Computed values

We ran PBEsol on a Sc_Ir center in L10 NbIr (site fraction 1/16) and found that its DOS near EF (about ±0.4 eV) is 0.765 states/eV per atom.